DFT results

| Compound | Symmetry | Case | Theory | E_exf (HSE06, no dispersion) [meV/Å²] |
|---|---|---|---|---|
| triclinic Mo8O26Zr | P-1, #2 | scheme: MBD-FI, parts: layers | the tool for HSE06 with many-body dispersion | 10.7 |